r2SCAN+rVV10 with PBEsol's Born charges and ε∞ gives anatase TiO2 with 1 Al for Ti and 1 interstitial Li in 8 formula units (lowest arrangement found, stress-free, space group P222, the ideal anatase cell's axes a ≤ b, single domain at 0 K and fixed strain) (remark: this method missed its lab check) a directionally averaged static relative permittivity ε_r of 48.1, an a-axis static dielectric constant of 56.0, a static permittivity in the b direction of 56.0 and a static ε_r along c of 32.2.

rev-vdW-DF2 gives the reaction NH₃* + I* → NH₂* + HI* on the Al/Sc-terminated Al₃Sc(111) surface (remark: this method missed its lab check) an E_a relative to separately adsorbed reactants of 1.62 eV.

r²SCAN predicts that a W-for-Hf substitution (W_Hf) in monoclinic hafnium(IV) oxide (defect charge of +2) has a Bader effective charge of an individual Hf atom at a distance of 3.6 Å from the defect center of 2.66 e, a Bader effective charge of an individual O atom at a distance of 3.6 Å from the defect center of -1.29 e and a Bader effective charge of an individual Hf atom at a distance of 3.9 Å from the defect center of 2.67 e.

BEEF-vdW on rev-vdW-DF2 geometries gives an ordered monolayer of the amine C6H7N (R-NH2 → RNH2*, R = phenyl) on clean copper (111) surface (packing density 5.21 molecules/nm², 2 per supercell) (remark: not checked against measurements; not every molecule is bonded to the surface) an average reaction energy per adsorbate (uncoated surface and gas as reference, negative = favourable) of -0.41 eV.

scalar-relativistic Hartree-Fock gives the isolated neutral He–La diatomic system (lowest-energy state found, classical scattering from the repulsive branch, as a function of c.m. collision energy) (remark: not checked against measurements) a diffusion cross section at 100 eV of 2.02 Å², a diffusion cross section at 300 eV of 1.01 Å², a diffusion cross section at 1000 eV of 0.396 Å² and a diffusion cross section at 3000 eV of 0.149 Å².

LAK on r2SCAN geometries predicts that an In atom (bonded to 6 O at 2.15 to 2.35 Å) in amorphous InGaZnO₄ cooled from the melt at 270 K/ps (melt-quench model no. 5, without defects) (remark: such values missed their lab check, which had only other elements; a learned potential made the glass) has a ¹¹⁵In NMR quadrupolar coupling parameter C_Q of -155 MHz.

r2SCAN+rVV10//rev-vdW-DF2 predicts that the reaction H2* → 2 H* on Ni/Si-terminated NiSi(111) precovered with 2.6 Si per nm² (1.16 nm² cell) (remark: the same calculation in rev-vdW-DF2 missed its lab check on clean surfaces' barriers) has an activation barrier relative to the adsorbed reactant of 0.44 eV, an E_TS − E(separately adsorbed products) of 1.27 eV and an apparent activation energy relative to the gas-phase reactant of 0.39 eV.

r²SCAN predicts that an In atom (neighbours O at 2.09, 2.19, 2.21, 2.26, 2.32 and 2.34 Å; nearest metal Zn at 3.00 Å; 5.55 Å from the defect) at an O vacancy (charge +1; the missing O was bonded to 1 In, 1 Ga and 1 Zn; nearest metals In at 2.1 Å, Ga at 2.2 Å, Zn at 2.4 Å, Zn at 3.2 Å and Ga at 3.2 Å) in amorphous 1:3:6 indium-gallium-zinc oxide (remark: a learned potential made the glass; it may ionize in a larger cell; this form is never the stable one in HSE06) has a local s spin magnetization inside the PAW sphere of 0.007 electrons, a p-orbital spin population in the atom's PAW sphere of 0.003 electrons and a d component of the site-projected spin magnetisation (PAW sphere) of 0.001 electrons.

r2SCAN+rVV10//rev-vdW-DF2 gives the reaction HfCl2* → HfCl* + Cl* on Hf/N-terminated HfN(100) (remark: this method puts whole depositions too far uphill; the program warned about an electronic state) a reaction energy at infinite separation of the adsorbed species of 0.82 eV.

DD-RSH-CAM predicts that Cr on Be's site in wurtzite BeO (P63mc) (remark: this charge state isn't settled) has a closest chromium–oxygen distance, charge state 0 of 1.94 Å, a Cr off-site displacement, q = 0 of 0.16 Å, a closest chromium–oxygen distance, charge state -1 of 2.00 Å, a Cr off-site displacement, q = -1 of 0.05 Å, a closest chromium–oxygen distance, charge state -2 of 1.97 Å and a Cr off-site displacement, q = -2 of 0.11 Å.

RPBE + Boltzmann transport with electron-phonon scattering predicts that LuPd2Sn (Fm-3m) (remark: the same calculation in r2SCAN missed its lab check on Hall coefficients for a constant mean free path) has a 295 K ordinary Hall coeff. (low field, − for electrons, + for holes) of 4.39 ×10⁻¹⁰ m³/C and a 295 K carrier Hall mobility (phonon scattering only) of 11 cm² V⁻¹ s⁻¹.

PBE0-D3(BJ)/SMD//B3LYP-D4 with 12 explicit outer waters gives the aqueous equilibrium [Sn(H2O)5]²⁺ + HPO4²⁻ ⇌ [Sn(HPO4)(H2O)3] + 2 H2O (ligand, in any protonation state: phosphate) (remark: the same calculation in ωB97M-V/SMD missed its lab check; the method's mean absolute error on like measurements is 2.2 log units) a log10 of the association constant at 25 °C of 6.1.

r²SCAN predicts that an unsupported nanowire of diameter 0.44 nm with its axis along [100], made of niobium monoarsenide (NbAs) (I4₁md, No. 109) (3-atom NbAs₂ repeat unit, axial transport at 300 K) (remark: not checked against measurements; magnetic here, unlike the bulk, perhaps spuriously) has a Sharvin conductance at a Fermi-level offset of -0.2 eV of 2.01 G₀, a Sharvin conductance at a Fermi-level offset of -0.1 eV of 1.81 G₀, a Sharvin conductance at a Fermi-level offset of +0.1 eV of 1.02 G₀ and a Sharvin conductance at a Fermi-level offset of +0.2 eV of 1.00 G₀.

PBEsol gives interstitial Zn (Znᵢ) diffusion in c-elemental silicon (path: the lowest for long-range travel, charge 0) an E_m of 0.85 eV.

PBEsol + defect scattering theory predicts that off-center substitutional H at the Al site in titanium trialuminide (Al₃Ti) (I4/mmm, No. 139) (Al on 2b sites, Al3Ti prototype (D0_22)) (remark: not checked against measurements) has an average residual resistivity per at.% over crystal directions, dilute limit of 11.2 μΩ cm per at.%.

PBEsol predicts that Ir_Si-V_Si pair in iridium monosilicide (IrSi) (Pnma, No. 62) (remark: the same calculation in r2SCAN missed its lab check on diffusion in compounds; the perfect crystal would probably distort at 0 K; a lower path may exist; the crystal distorts easily, so it may depend on the cell) has a migration energy along a of 1.67 eV, an E_m (∥ a) from the lowest metastable minimum on the path of 1.53 eV, a migration energy E_m (∥ c) of 1.67 eV and a migration energy along c, referenced to the lowest-energy metastable state on the migration path of 1.53 eV.